With r2SCAN meta-GGA, we obtain for HfZr3O8 [P2/m] a formation energy of -3.7 eV per atom.